DFT results

Formula; Space group; Functional; Spin splitting of the valence band [meV]; Valence-band spin-splitting strength αv [eV Å]; CB spin splitting [meV]; Coefficient α of the linear-in-k spin splitting in the conduction band [eV Å]
CaSn2N2; R-3m; r2SCAN+SOC; 0.00; 0.00; 0.00; 0.00
K2CaNb2O7; No. 139; r2SCAN+SOC; 0.00; 0.00; 0.00; 0.00
Ag2HP3O9; P-1; r2SCAN+SOC; 0.00; 0.00; 0.00; 0.00
magnesium indium telluride (MgIn2Te4); No. 166; r2SCAN+SOC; 0.00; 0.00; 0.00; 0.00
C16H13ClINO; No. 2; r2SCAN+SOC; 0.00; 0.00; 0.00; 0.00
Rb3Sc3HfS8; R-3m; r2SCAN+SOC; 0.00; 0.00; 0.00; 0.00
SrAl2Te4; No. 66; r2SCAN+SOC; 0.00; 0.00; 0.00; 0.00
C15H18Cl2O3; No. 2; r2SCAN+SOC; 0.00; 0.00; 0.00; 0.00
CsBBr3; No. 58; r2SCAN+SOC; 0.00; 0.00; 0.00; 0.00
Na2CaPbF8; No. 47; r2SCAN+SOC; 0.00; 0.00; 0.00; 0.00
Na2SnGeCl6; No. 146; r2SCAN+SOC; 0.00; 0.09; 33; 0.38
K3PtF7; No. 127; r2SCAN+SOC; 0.00; 0.00; 0.00; 0.00